- alpha-Al2O3 [R-3c], nearest-neighbor C_O–C_Al pair, charge -3, atom: C with 1 C at 1.25 Å and 3 Al at 1.96 to 2.11 Å, part of the defect: r2SCAN ΔSCF (remark: such values missed their lab check; less sure, as charge may have moved towards the hole) C 1s binding energy minus that of carbon substituting for aluminum in charge state +1 -10.97 eV, core-hole screening contribution to the C 1s binding-energy shift with respect to substitutional C_Al with charge +1 -0.31 eV
- the reaction MoOCl4(g) + 6 Si2Cl6(g) + H2(g) → MoSi2(s) + 10 SiCl4(g) + H2O(g): CCSD(T) with measured sublimation enthalpies and rev-vdW-DF2's formation energy of the solid enthalpy change of the reaction at 298 K -6.64 eV